Calculated properties

## ZrTiZnGa (I-4m2), Sc substituting for Zr, 1 in 8
HSE12s results
density of states N(E) averaged over approximately E<sub>F</sub> ± 0.4 eV: 0.587 states/eV per atom

## SrMgAgAl<sub>2</sub> (010) surface (Imm2, No. 44), 6.8 Å slab
AM05 results
remark: doubtful: it includes the strain energy of another functional's geometry
γ<sub>surf</sub>: 0.98 J/m²

## Ag<sub>2</sub>HgGeSe<sub>2</sub>Te<sub>2</sub> (110) surface (Fmm2, No. 42), 15.3 Å slab
DFT (LDA) results
remark: doubtful: it includes the strain energy of another functional's geometry
γ<sub>surf</sub>: 0.43 J/m²

## Ca3InO (P63/mmc)
HISS results
theoretical band-gap energy: 0.00 eV

## ZrSbSe (Immm)
PET-OMAD-S (machine-learned potential) results
remark: without LO-TO splitting
highest optical phonon frequency at Γ: 252 cm⁻¹

## Ge13Si (R3), neutral Ge vacancy (site 2 of 5), 42-atom cell
DFT (r2SCAN) results
mean outward displacement of first-shell atoms from the defect site: -0.320 Å
max. displacement of host atoms: 0.374 Å

## Ta<sub>3</sub>W (P4/mmm, No. 123), neutral Ta vacancy (next to 8 Ta), 32-atom supercell
MS1 results
density of states N(E) averaged over approximately E<sub>F</sub> ± 0.4 eV: 1.013 states/eV per atom

## CaNi<sub>6</sub>As<sub>4</sub> (P-6m2, No. 187), Zn at the Ni position (11-fold site), 1/18 substitution
AM05 results
remark: doubtful: it includes the strain energy of another functional's geometry
substitutional energy: 0.79 eV

## La2Ni2GeAs (P-6m2), neutral Ge-on-As antisite, 24-atom cell
HSEsol results
density of states N(E) averaged over approximately E<sub>F</sub> ± 0.4 eV: 0.487 states/eV per atom

## SrCuGe (P-6m2, No. 187), neutral Cu vacancy, 24-atom supercell
DFT-PBEsol results
density of states N(E) averaged over approximately E<sub>F</sub> ± 0.4 eV: 0.612 states/eV per atom

## cubic ThCs2I6 (#225)
DFT-PBEsol results
ν<sub>VRH</sub>: 0.287
longitudinal acoustic velocity (polycrystalline average): 1.843 km s⁻¹
v<sub>t</sub> (polycrystal): 1.007 km s⁻¹
Debye temperature from elastic constants: 92.84 K

## In<sub>6</sub>Se<sub>5</sub>S (P3m1, No. 156), Cd at the In position (site 2 of 6), 1/18 substitution
DD-RSH-CAM results
max. atomic spin moment m<sub>s</sub>: 0.123 Bohr magnetons